4H-silicon carbide, antisite C on the Si sublattice next to Mg at the Si position (C_Si–Mg_Si), 4H polytype, charge +1, spin 3/2, on the hexagonal site of Si and the quasi-cubic site of Si, about Cs symmetry, nucleus: Mg with 4 C at 2.13 to 2.24 Å, part of the defect, 3.02 Å from the atom with the most spin by DD-PBE0 on HSE06 geometries → site spin magnetisation (Voronoi-cell integration) 0.094 electrons
atomic S on the Sc-terminated ScSi(010) surface, axes c < a < b, 1.7 S atoms/nm², most stable site by rev-vdW-DF2 (remark: this method missed its lab check on pure metals) → energy change on adsorbing one sulfur atom from gaseous H2S, leaving H2 in the gas phase (negative if energy is released) -2.27 eV
β-Ga2O3 (C2/m), N on O's site, charge 0, at a 3-fold site of O, Cs symmetry, atom: the defect's N, with 3 Ga as neighbours by r2SCAN meta-GGA → largest wavenumber from the one-atom partial Hessian (rest of the lattice frozen) 706 cm-1, ν̃_E (intermediate-stiffness axis, all other atoms fixed) 695 cm-1, ν̃_E (softest axis, all other atoms fixed) 341 cm-1
product complex of the gas-phase reaction MoOCl4 + Si(OH)3(Si(OH)3) → MoO(Si(OH)3)Cl3 + SiCl(OH)3, singlet; second reactant: a molecular model of an oxygen vacancy, which is an Si-Si bond; surface modeled: silica by r²SCAN-D4//ωB97X-D3(BJ) (remark: not checked against measurements) → ΔH_298 with respect to the isolated reactants -129.7 kJ mol⁻¹
Si vacancy holding 2 added H near the SiO2-on-Si(001) interface (model 2), 2.7 Å into the Si from interface 1 by r2SCAN meta-GGA (remark: one site in one model; this method missed its lab check) → Si–H bond length in charge state 0 1.497 Å, harmonic Si–H stretching wavenumber in charge state 0 2137 cm-1, fundamental Si-H stretch frequency (anharmonic), charge state 0 2065 cm-1, harmonic Si-D stretch wavenumber at charge state 0 1537 cm-1, Si-D local vibrational mode (LVM) frequency with anharmonic correction, charge state 0 1500 cm-1
bare Co(0001) slab, Cl atom (in Cl3OW; bonded to W) of reacted WOCl4 (split into Cl3OW (on Co) and Cl (on Co)), coverage 1.19 per nm² by PBEsol ΔSCF on r²SCAN+rVV10 geometries (remark: its lab check passed, but had no case like this; other products may be lower) → Cl 2p3/2 binding energy (referenced to the Fermi level, calibrated to one measured line) 198.36 eV
bare TiO2 anatase (001), etch step (*Cl)2(*O)TiCl2 → the surface without it + TiCl4(g) (TiCl4 leaving; once the site has reacted with 4 HCl), 1.28 nm² cell by RPBE//r²SCAN+rVV10 (remark: not checked against measurements; it's only for a move to another site; the saddle may be that of another motion; the surface is metastable, as it has a lower form) → activation energy 0.92 eV, reverse reaction barrier with the products still adsorbed 0.25 eV
the reaction chd* → cyclo[CH2CHCHCHCHCH]* + H* on Ru(0001) precovered with 1.9 (MeCp) per nm², 1.59 nm² cell, chd: 1,3-cyclohexadiene by optB88-vdW//rev-vdW-DF2 (remark: the same calculation in rev-vdW-DF2 missed its lab check on clean surfaces' barriers; the clean surface's cell may differ in width) → ΔEa,app (covered − clean), with gas-phase reference states 0.51 eV
CH overlayer on the Al/Cu-terminated θ-CuAl2(101) surface, 1.41 nm² cell by optB88-vdW//rev-vdW-DF2 (remark: not checked against measurements; the surface itself rearranges) → average formation energy per adsorbate at a coverage of 4.3 nm⁻², relative to gas-phase CH4 and H2 1.50 eV, average formation energy per adsorbate at a coverage of 6.4 nm⁻², relative to gas-phase CH4 and H2 1.50 eV
α-alumina (R-3c), La at the Al position next to interstitial O (La_Al–O_i), charge 0, atom: O with 1 O at 1.44 Å, 1 Al at 1.73 Å and 1 La at 2.37 Å, part of the defect by r²SCAN ΔSCF (remark: such values missed their lab check) → EB(O 1s) − EB(O 1s, perfect crystal) 0.79 eV, O 1s BE shift due to initial-state effects, relative to the perfect lattice 0.93 eV, screening contribution to the O 1s binding-energy shift with respect to the pristine crystal -0.14 eV
S in place of Si at the MoSi2(110) (tetragonal) / TaN(0001) (WC-type, N-terminated) coincidence interface, one solute atom per 0.71 nm², matched at 4:9 surface cells, rotated by 0.1°, TaN strained by 2.8% and 2.5% by r2SCAN meta-GGA (remark: not checked against measurements; an idealized interface, with no sites tried inside the TaN; the fracture surfaces are metastable) → substitutional-solute segregation energy to the MoSi2 fracture surface from bulk MoSi2 (negative for favorable segregation) -4.42 eV
GaP (F-43m), recoiling Ga atom, bonded to 4 P, 144-atom cell at 0 K by r²SCAN molecular dynamics (remark: not checked against measurements) → mean threshold displacement energy for any lasting damage, over 6 random directions 18.8 eV, minimum displacement threshold energy over 10 directions tested, for any lasting defect 9.52 eV, mean threshold displacement energy for a Frenkel pair, not necessarily of the struck atom, over 6 random directions 19.1 eV, minimum Ed for Frenkel-pair formation over 10 recoil directions, any atom displaced 9.52 eV
hydroxylated bixbyite In2O3(111) surface with 3.4 bridging OH groups per nm², N atom (in C6H18N3Sn; bonded to 2 C and Sn) of the adsorbed product of the step O-H* + Sn(NMe2)4 → O-Sn(NMe2)3* + HNMe2, coverage 0.56 per nm² by HSE06 ΔSCF on r²SCAN+rVV10 geometries (remark: its lab check passed, but had no case like this; the product may have lower forms) → N 1s core-level binding energy (CLBE, from the surface's pre-adsorption vacuum level, aligned to one measured peak) 402.96 eV
protonolysis reaction HfCl4(g) + CH3SH(g) → Hf(CH3S)Cl3(g) + HCl(g) by transition-state theory with Eckart tunneling on ωB97M-V//ωB97X-D3(BJ) (remark: this method missed its lab check on rates) → log10 of the reaction efficiency k/k_coll at 100 °C in the high-pressure limit -13.4, log10 of the reaction efficiency k/k_coll at 200 °C in the high-pressure limit -11.6, log10 of the reaction efficiency k/k_coll at 300 °C in the high-pressure limit -10.3, log10 of the reaction efficiency k/k_coll at 400 °C in the high-pressure limit -9.4
O interstitial near the amorphous ZrO2/amorphous Al2O3 interface, 5.3 Å into the amorphous ZrO2 from interface 1, bonded to 3 Zr at charge +2, bonded to 3 Zr at charge -2 by HSE06 hybrid DFT (remark: one site in one model; its depth differs with its charge; this method missed its lab check) → isotropic part of the 17O hyperfine tensor at the atom with the largest spin, charge state -1 -54.6 MHz
reaction Rh(cod)(Cp)* → Rh(cyclo[CCHCHCHCH])(cod)* + H* on Rh(211) precovered with 11.2 H per nm², 1.78 nm² cell, cod: 1,5-cyclooctadiene by harmonic transition-state theory on rev-vdW-DF2 (remark: this method missed its lab check on clean surfaces' barriers; an adsorbate's ring lies on the surface, and has nearly left its metal; may be too fast, as any rise to the separated fragments isn't counted) → decadic logarithm of the forward rate coefficient in s⁻¹ at 200 °C 2.3, decadic logarithm of the forward rate coefficient in s⁻¹ at 300 °C 4.1, decadic logarithm of the forward rate coefficient in s⁻¹ at 400 °C 5.4
(001)-oriented polar orthorhombic Hf0.5Zr0.5O2 (space group Pca2_1) between short-circuited oxygen-terminated RuO2(100) electrodes, 8 cation planes thick, ordered alloy, rutile RuO2 strained to fit the film, abrupt single-domain model, polarization counted from cubic fluorite, with 1/2 O removed for each outermost cation at its top interface, polarized toward the top interface, polarity named as it started, at the interface that the polarization points toward by r²SCAN+rVV10 (remark: not checked against measurements; the film didn't stay uniform, so its phase and any polarization are only the starting ones; the relaxation didn't fully converge; an electrode reconstructed; the film reconstructed here) → area-normalised count of contacts from film hafnium to electrode ruthenium 7.6 per nm², smallest interatomic separation between film-side Hf and electrode-side Ru 2.98 Å, mean contact distance between the film's hafnium and the electrode's ruthenium atoms 3.31 Å
Y2O3(111) (bixbyite, clean surface), surface Y atom (bonded to 5 O, and to Cl of the adsorbate; 1.1 Å below the adsorbate-free surface's top heavy atom; Y-O 2.17 to 2.55 Å, Y-adsorbate Cl 2.91 Å) beside reacted HfCl4 (split into Cl3Hf (on O and Y) and Cl (on Y)), coverage 0.52 per nm² by HSE06 ΔSCF on r²SCAN+rVV10 geometries (remark: its lab check passed, but had no case like this; its calibration, in a metal, may not carry over; other products may be lower; less sure for a transition metal in a compound) → Y 3d5/2 core-level binding energy (CLBE, from the surface's pre-adsorption vacuum level, aligned to one measured peak) 161.62 eV
gas-phase oxidative-addition pathway from RuCl2(CO)2 + H2O to RuH(OH)Cl2(CO)2 by PBE0-D3(BJ)//ωB97X-D3(BJ) (remark: the same calculation in ωB97M-V missed its lab check on transition metals' reaction enthalpies) → reaction enthalpy ΔHr (298 K) 103.1 kJ mol⁻¹
amorphous In-Ga oxide (In:Ga = 1:2), O atom (bonded to 2 In and 1 Ga; to 2 In and 2 Ga without the defect; 2.88 Å from the defect) at an O vacancy (charge +2; the missing O was bonded to 3 In and 1 Ga; nearest metals Ga at 2.3 Å, In at 2.3 Å, In at 2.4 Å, In at 2.7 Å and Ga at 2.9 Å) by r2SCAN meta-GGA (remark: such values missed their lab check; a learned potential made the glass) → ¹⁷O C_Q 2.93 MHz, EFG tensor asymmetry 0.33
otherwise clean InAs(110), reaction C2H5* + H* → C2H6(g) (recombinative desorption) at two bonded surface atoms (In-C2H5 and As-H), 1.57 nm² cell by rev-vdW-DF2//r²SCAN+rVV10 (remark: not checked against measurements) → ΔE_rxn (separated products) -0.53 eV, energy of reaction to the adsorbed products (desorption not included) -0.76 eV, product desorption energy 0.23 eV
perovskite SrZrO3 with 1 Zn for Zr and 2 Nb for Zr in 8 formula units, lowest arrangement found, stress-free, space group P-1, pseudocubic axes a ≤ b ≤ c by PBEsol on r²SCAN+rVV10 geometries (remark: this method missed its lab check) → optical dielectric constant ε_opt (E ∥ a) 4.84, b-axis optical permittivity 4.82, optical dielectric constant along the c axis 4.82
non-polar Pbcn phase of HfO2 with 6.25% of the cations replaced by Ba and 12.5% by Ta, stress-free, one quasi-random Hf26Ta4Ba2O64 cell by HSE06 on r²SCAN+rVV10 geometries (remark: not checked against measurements) → ΔE_HOMO relative to the polar Pca2_1 phase, aligned at the anions -0.65 eV, ΔE_CBM vs polar Pca21 phase (anion alignment) 0.04 eV
bare Mo(110) slab, C atom (bonded to H, 2 C and Hf, and to Mo of the surface) of intact adsorbed HfCp(NMe2)3, coverage 0.89 per nm² by RPBE ΔSCF on r²SCAN+rVV10 geometries (remark: not checked against measurements; partly dissociated, with a bond stretched by over 18%) → core-level C 1s binding-energy shift (relative to C bonded to H, 2 C and Hf in gaseous HfCp(NMe2)3, after adding the adsorbate-free surface's work function) -1.37 eV